Computed values

| Formula | Space group | Case | Method | Remark | Initial-state As 3d BE shift vs. the perfect crystal (avg. of 4 atoms, 2.6 Å from defect center) [eV] | Initial-state As 3d BE shift vs. the perfect crystal (avg. of 4 atoms, 4.7 Å from defect center) [eV] |
|---|---|---|---|---|---|---|
| zinc-blende AlAs | F-43m | Sc on Al's site, charge 0 | DFT (r2SCAN) | such values missed their lab check; one k-point can split like atoms by about 0.3 eV | -0.24 | 0.02 |